{"compound": "monoclinic BaSbTe2F", "space_group": "P21/c", "method": "r2SCAN+D3(BJ)", "harmonic average of the effective mass of holes over crystal directions [m_e]": 0.524}
{"compound": "tetragonal PbCdF4", "space_group": "P4/mmm", "method": "DFT (PBEsol)", "harmonic average of the effective mass of holes over crystal directions [m_e]": 2.219}